Simulation summary

DFT-r2SCAN gives PuTa4O12 (I4/mmm) a spacing between the uppermost valence band and the next one of like spin of 0.00 eV.
DFT-r2SCAN gives monoclinic YEuF5 (C2/c, No. 15) a spacing between the uppermost valence band and the next one of like spin of 0.00 eV.